r2SCAN predicts that a boron atom occupying a phosphorus lattice site (B$_\text{P}$) in Ga$_{3}$AlP$_{4}$ (P$\bar{4}$3m, cubic) (atomically ordered alloy) has a shortest B–Ga bond length, q = 0 of 2.11 Å, a displacement of B from the lattice site in charge state 0 of 0.07 Å, a shortest B–Ga bond length, q = -1 of 2.08 Å and a displacement of B from the lattice site in charge state -1 of 0.09 Å.